DFT results

According to ωB97M-V//ωB97X-D3(BJ), the gas-phase protolysis Hf(N(CH3)2)4 + (CH3)2NNH2 → Hf(CH3N(CH3)NH)(N(CH3)2)3 + HN(CH3)2 has a κ_Eckart (highest TS, 100 °C) of 1, a κ_Eckart (highest TS, 200 °C) of 1, a κ_Eckart (highest TS, 300 °C) of 1 and a κ_Eckart (highest TS, 400 °C) of 1.
According to RPBE, trinickel aluminide (Ni3Al) (space group Pm-3m) (L12, (111)[11-2] shear, remaining stress components relaxed to zero) has a true stress in shear at 1.4% strain of 0.79 GPa, a true stress in shear at 3.5% strain of 1.83 GPa, a true stress in shear at 7% strain of 3.13 GPa, a true stress in shear at 10.5% strain of 3.84 GPa and a true stress in shear at 12.2% strain of 4.00 GPa.
At the DD-r2SCAN + one-dimensional multiphonon theory with HSE06 coupling level, a Ga–Cr defect pair (Ga_Si–Cr_i) in silicon-I (total spin moment of 4 μB in the +1 charge state and 5 μB in the 0 charge state) (remark: the carrier changes its orbital on the way; from an extrapolated curve; other routes probably dominate; such values missed their lab check badly, and real capture can be far faster) shows a σ_p (direct multiphonon, 300 K, q = 0) of 2.5e-16 cm².
According to r²SCAN, silica (SiO2) (space group P41212) (α-cristobalite, uniaxial tension along [001], other stresses relaxed) (remark: past the first instability in r2SCAN) has a σ_true (tension, ε = 45%) of 53.1 GPa, a σ_true (tension, ε = 47.5%) of 56.9 GPa, a σ_true (tension, ε = 50%) of 60.5 GPa and a σ_true (tension, ε = 51.2%) of 62.0 GPa.